Simulation summary

MgZnPbSnSe4 (space group P2/m)
functional: PBEsol
V/N: 23.3 Å³ per atom

K3Na2AgTe3 (space group Amm2)
functional: PBEsol
V/N: 30.8 Å³ per atom